## Al4C2Si [R3m]
PET-OMat-S (machine-learned potential) results
lowest ω_opt(Γ) (< 0 if imaginary): 90.21 1/cm

## ZrTi3Se8 [Cmmm]
PBE results
lowest ω_opt(Γ) (< 0 if imaginary): 28.84 1/cm

## Sb2SSeI2 [Pmn2_1, orthorhombic]
PET-MAD-S 1.6+D3(BJ) (machine-learned potential) results
lowest ω_opt(Γ) (< 0 if imaginary): 26.63 1/cm

## hcp Zn [P63/mmc], +1% uniaxial strain along [0001]
r2SCAN results
lowest ω_opt(Γ) (< 0 if imaginary): 76.56 1/cm

## ZrSiO4 [I-4m2]
PBE results
lowest ω_opt(Γ) (< 0 if imaginary): 103.7 1/cm
mean high-frequency relative permittivity: 4.103
experiment: ZrSiO4 (phase not stated): electronic permittivity = 3.8 (refractive index squared)

## HfTa5C6 [P-3m1, trigonal]
PET-OMat-S (machine-learned potential) results
lowest ω_opt(Γ) (< 0 if imaginary): 72.01 1/cm

## TaSi2 [I4/mmm], on the lattice of ZrSi2
PET-OMAD-S (machine-learned potential) results
lowest ω_opt(Γ) (< 0 if imaginary): 173.6 1/cm

## B2 NiMn [Pm-3m], -1% biaxial strain in the (001) plane
PBE results
lowest ω_opt(Γ) (< 0 if imaginary): 239.1 1/cm

## PtInAl [F-43m, cubic], (001)-plane biaxial strain: +3.6%
LDA results
lowest ω_opt(Γ) (< 0 if imaginary): 150.0 1/cm

## FeCoNi2 [Pmm2]
EAM (force field) results
lowest ω_opt(Γ) (< 0 if imaginary): 148.7 1/cm

## hexagonal gallium(III) nitride
LDA results
lowest ω_opt(Γ) (< 0 if imaginary): 140.0 1/cm
mean high-frequency relative permittivity: 5.642
long-wavelength refractive index n∞ averaged over polarisation directions: 2.375
birefringence n∥ − n⊥ relative to the optic axis: 0.038
experiment: electronic permittivity = 5.47 (from refractive index squared), refractive index = 2.6 (near the band-gap wavelength)

## SnCdSeTe [Pmm2, orthorhombic]
PET-MAD-S 1.6 (machine-learned potential) results
lowest ω_opt(Γ) (< 0 if imaginary): 49.19 1/cm